Computed values

La2Ru5Si4 (Fmmm), neutral Si interstitial, 33-atom cell / HSE06 (remark: doubtful: the average over energy may be far from the value at the Fermi level itself, and can even change the other way) / density of states within about 0.4 eV of the Fermi level: 0.219 states/eV per atom
Al6B2N2AsP5 (P1) / r2SCAN / mean distance from As to its 3 nearest neighbours: 2.290 Å
NbIr (Pmma), substitutional vanadium on the niobium site (site 2 of 2), 1 of 12 replaced / HSE06 / substitution energy: 0.20 eV
GaAl4PAs4 (Imm2), (010)-oriented surface, film thickness 10.0 Å / LDA / electron affinity: 4.63 eV